DFT results

When Rh on Si's site in diamond cubic Si (space group Fd-3m) (charge +1) is calculated with DFT (r2SCAN), the rhodium–silicon distance for the 4 closest silicon neighbors is 2.33 angstrom and the longitudinal force constant Φ$_L$(Rh–Si) for the 4 Si atoms nearest to Rh is 8.2 eV/Å².